Calculated properties

wet-etch reaction in which aqueous OH⁻ breaks the Si-Si bond of silicon modeled as a Si(OH)3-SiH2F cluster, 3 added explicit waters, c(etchant) = 1 mol/L, along the associative path by ωB97M-V/SMD//B3LYP-D4 (remark: this method missed its lab check; the change with temperature is unreliable) → Gibbs energy barrier at 80 °C (largest rise from the reactants or any minimum reached first) 46.6 kJ/mol, log10 of the Eyring rate per bond in s⁻¹ (80 °C, 1 mol/L of etchant) 6.0
aqueous cleavage of the Si-As bond of SiF3-AsH2 (a cluster model of arsenic-doped silicon) by HF, 3 added explicit waters, c(etchant) = 1 mol/L, along the associative path by ωB97M-V/SMD//B3LYP-D4 (remark: this method missed its lab check; the change with temperature is unreliable) → Gibbs energy barrier at 80 °C (largest rise from the reactants or any minimum reached first) 54.3 kJ/mol, log10 of the Eyring rate per bond in s⁻¹ (80 °C, 1 mol/L of etchant) 4.8
Zn–O scission by HF2⁻(aq) in a cluster model of In, Ga, Zn or Sn oxide such as IGZO or ITO (Zn(OH)(H2O)2–OZn(OH)(H2O)2), 3 additional explicit water molecules, 1 M etchant, pathway in which the metal first binds the incoming group by ωB97M-V/SMD//B3LYP-D4 (remark: this method missed its lab check; the change with temperature is unreliable; the metal has fewer neighbors than in many solids, so may react far more easily than its film; the metal may hold too few waters; ωB97M-V's barriers on metals are below measured ones; forms with a further bridge, which can be much lower, were left out) → Gibbs energy barrier at 80 °C (largest rise from the reactants or any minimum reached first) 40.9 kJ/mol, log10 of the Eyring rate per bond in s⁻¹ (80 °C, 1 mol/L of etchant) 6.8
the aqueous cleavage of the Si-Si bond of SiF3-SiF3 (a cluster model of silicon) by HF, 3 further explicit waters, etchant at 1 mol/L, associative path by ωB97M-V/SMD//B3LYP-D4 (remark: this method missed its lab check; the change with temperature is unreliable; rough, as its top isn't a saddle) → Gibbs energy barrier at 80 °C (largest rise from the reactants or any minimum reached first) 59.6 kJ/mol, log10 of the Eyring rate per bond in s⁻¹ (80 °C, 1 mol/L of etchant) 4.1
Ta-O bond-breaking step in wet etching of Ta2O5 (modeled by the TaO(OH)2-OTaO(OH)2 cluster) by liquid water, hydrolysis in pure water, 6 additional explicit water molecules by ωB97M-V/SMD//B3LYP-D4 (remark: this method missed its lab check; the change with temperature is unreliable; the metal has fewer neighbors than in many solids, so may react far more easily than its film; the metal may hold too few waters; ωB97M-V's barriers on metals are below measured ones; forms with a further bridge, which can be much lower, were left out) → Gibbs energy barrier at 80 °C (largest rise from the reactants or any minimum reached first) 68.7 kJ/mol, log10 of the Eyring rate per bond in s⁻¹ (80 °C, in pure water) 2.7, Gibbs energy barrier at 160 °C (largest rise from the reactants or any minimum reached first) 70.1 kJ/mol, log10 of the Eyring rate per bond in s⁻¹ (160 °C, in pure water) 4.5
the aqueous oxidation of the Ge-H bond of Ge(GeH3)(SiH3)2-H (a cluster model of SiGe) by H2O2, 3 further explicit waters, etchant at 1 mol/L, one-step oxidation by ωB97M-V/SMD//B3LYP-D4 (remark: this method missed its lab check; the change with temperature is unreliable; B3LYP-D4 and ωB97M-V disagree, so the saddle may be misplaced; probably too high, as this functional overestimates saddles with a long O-O bond; ωB97M-V's barriers for Ge and SiGe are far above those from measured etch rates) → Gibbs energy barrier at 80 °C (largest rise from the reactants or any minimum reached first) 169.5 kJ/mol, log10 of the Eyring rate per bond in s⁻¹ (80 °C, 1 mol/L of etchant) -12.2
the aqueous cleavage of the Ti-O bond of Ti(OH)3-OTi(OH)3 (a cluster model of TiO2) by HF, 3 further explicit waters, etchant at 1 mol/L, a path on which the metal first binds the new group by ωB97M-V/SMD//B3LYP-D4 (remark: this method missed its lab check; the change with temperature is unreliable; the metal has fewer neighbors than in many solids, so may react far more easily than its film; the metal may hold too few waters; ωB97M-V's barriers on metals are below measured ones; forms with a further bridge, which can be much lower, were left out) → Gibbs energy barrier at 80 °C (largest rise from the reactants or any minimum reached first) 44.9 kJ/mol, log10 of the Eyring rate per bond in s⁻¹ (80 °C, 1 mol/L of etchant) 6.2
HO2⁻ (O-O intact) cleavage of the Ta-N bond of TaO(OH)2-NHTaO(OH)2 in aqueous solution, a cluster model of the oxidised surface of Ta nitride, 3 additional explicit water molecules, 1 M etchant, pathway in which the metal first binds the incoming group by ωB97M-V/SMD//B3LYP-D4 (remark: this method missed its lab check; the change with temperature is unreliable; the metal has fewer neighbors than in many solids, so may react far more easily than its film; the metal may hold too few waters; ωB97M-V's barriers on metals are below measured ones; forms with a further bridge, which can be much lower, were left out) → Gibbs energy barrier at 80 °C (largest rise from the reactants or any minimum reached first) 64.6 kJ/mol, log10 of the Eyring rate per bond in s⁻¹ (80 °C, 1 mol/L of etchant) 3.3
the aqueous cleavage of the Ge-H bond of GeH2(SiH3)-H (a cluster model of SiGe) by water (helped by H3PO4), 3 further explicit waters, etchant at 1 mol/L, direct path with no adduct by ωB97M-V/SMD//B3LYP-D4 (remark: this method missed its lab check; the change with temperature is unreliable; ωB97M-V's barriers for Ge and SiGe are far above those from measured etch rates) → Gibbs energy barrier at 80 °C (largest rise from the reactants or any minimum reached first) 166.7 kJ/mol, log10 of the Eyring rate per bond in s⁻¹ (80 °C, 1 mol/L of etchant) -11.8, Gibbs energy barrier at 160 °C (largest rise from the reactants or any minimum reached first) 181.7 kJ/mol, log10 of the Eyring rate per bond in s⁻¹ (160 °C, 1 mol/L of etchant) -8.9
cleavage of the Si–Si bond in the Si cluster model Si(SiH3)(OH)2-SiH3 by HF in water, 6 added explicit waters, c(etchant) = 1 mol/L, along the associative path by ωB97M-V/SMD//B3LYP-D4 (remark: this method missed its lab check; the change with temperature is unreliable; rough, as its top isn't a saddle) → Gibbs energy barrier at 80 °C (largest rise from the reactants or any minimum reached first) 74.6 kJ/mol, log10 of the Eyring rate per bond in s⁻¹ (80 °C, 1 mol/L of etchant) 1.8
Ge–N bond cleavage in GeF3-NHGe(OH)3 (a cluster model of an oxidized germanium nitride surface) by HF in aqueous solution, 3 added explicit waters, c(etchant) = 1 mol/L, along the associative path by ωB97M-V/SMD//B3LYP-D4 (remark: this method missed its lab check; the change with temperature is unreliable) → Gibbs energy barrier at 80 °C (largest rise from the reactants or any minimum reached first, even off the path) 57.3 kJ/mol, log10 of the Eyring rate per bond in s⁻¹ (80 °C, 1 mol/L of etchant) 4.4